DFT results

trigonal ordered Mg0.5Zn0.5Se (11-20) in P3m1, outermost layer MgZnSe2, subsurface MgZnSe2 by r2SCAN+rVV10 → isotropic surface stress f (tensile positive) 0.4 N/m
orthorhombic Sc2InSe4 (001) in Cmcm, outermost layer a half-occupied layer of InSe, subsurface Se by r²SCAN → Se surface-atom displacement along the outward normal, referenced to the slab center 0.05 Å, In surface-atom displacement along the outward normal, referenced to the slab center -0.93 Å
rock-salt SnAs in Fm-3m, (100) surface, ending in SnAs over SnAs by r²SCAN → isotropic surface stress f (tensile positive) 0.5 N/m
orthorhombic BaPdS2 in Cmcm, Pd_i defect, in the growth limit that most favours this defect by r2SCAN+rVV10 with HSE06 band edges (remark: further charges may be stable) → formation energy in the +2 charge state with the Fermi level at the valence band maximum 0.17 eV, formation energy in the +1 charge state with the Fermi level at the valence band maximum 1.17 eV, formation energy in the 0 charge state with the Fermi level at the valence band maximum 0.86 eV
rhombohedral Y2P in R-3m by r2SCAN+rVV10 → monolayer thickness excluding van der Waals radii 3.10 Å, single-layer strain on separation from the parent crystal -0.9 %, interlayer d-spacing of the bulk 6.21 Å, shortest interlayer contact 3.81 Å
monoclinic BaV4O9 (10-1) in P2/c, outermost layer O, subsurface O, from the bulk band edges by HSE → CBM depth below vacuum 4.22 eV
tetragonal Ba5InGa2 (112) in I4/mcm, outermost layer Ba, subsurface 2 Ba by r²SCAN → work function 2.13 eV
LaY3As4 in Cmmm, (110) surface, ending in half a plane of LaY over 2 As by r2SCAN+rVV10 → Y surface-atom displacement along the outward normal, referenced to the slab center -0.54 Å, La surface-atom displacement along the outward normal, referenced to the slab center -0.25 Å
orthorhombic ordered InAs0.25P0.75 (001) in Amm2, outermost layer a half-occupied layer of In, subsurface AsP, from the bulk band edges by r2SCAN+rVV10 → E_vac − E_VBM 4.83 eV
tetragonal Hf2MnCo (001) in P4/mmm, outermost layer Co, subsurface Hf by r²SCAN → work function 4.37 eV
orthorhombic ordered GeSe0.5S0.5 in Pmc2_1, F_Se defect, in the growth limit that most favours this defect by r2SCAN+rVV10 with HSE06 band edges → ΔH_f (E_F = E_VBM + E_g/2) 1.21 eV
K2MgH4 in I4/mmm, Sm on K's site, in equilibrium with the phases into which the crystal would decompose by r2SCAN with HSE06 band edges → formation energy in the +2 charge state with the Fermi level at the valence band maximum -4.83 eV, formation energy in the +1 charge state with the Fermi level at the valence band maximum -1.33 eV, formation energy in the 0 charge state with the Fermi level at the valence band maximum 2.57 eV, formation energy in the -1 charge state with the Fermi level at the valence band maximum 7.13 eV, formation energy in the -2 charge state with the Fermi level at the valence band maximum 12.32 eV
La3ZnGaSe7 in P63, Zn vacancy, in the growth that favours it most by r2SCAN+rVV10 with HSE06 band edges → formation energy in the +2 charge state with the Fermi level at the valence band maximum 1.09 eV, formation energy in the +1 charge state with the Fermi level at the valence band maximum 1.18 eV, formation energy in the 0 charge state with the Fermi level at the valence band maximum 1.40 eV, formation energy in the -1 charge state with the Fermi level at the valence band maximum 1.65 eV, formation energy in the -2 charge state with the Fermi level at the valence band maximum 2.20 eV
anosovite-type tantalum(V) nitride, Fe_Ta defect, 8f site, fractional coordinates 0, 0.13, 0.56 by r2SCAN with HSE06 band edges (remark: further charges may be stable) → ZPL for capture of a valence-band hole (initial charge state -2) 1.23 eV, E_rel (h⁺ capture at q = -2) 0.57 eV, mean phonon energy of the q → q + 1 hole-capture transition with q = -2 53 meV, HR factor S, lower limit (h⁺ capture, charge state -2) 10.6, classical activation energy for non-radiative capture of a hole by the defect with charge -2 0.19 eV, photoluminescence peak energy for radiative recombination of a valence-band hole with the defect in charge state -2 0.66 eV
GaP in F-43m, In migration by the interstitial mechanism, zinc-blende, charge +1 by r²SCAN → migration barrier in all three dimensions 1.20 eV
Sn0.238Ge0.762O2 in P42/mnm, random alloy by HSE → calculated band gap 3.32 eV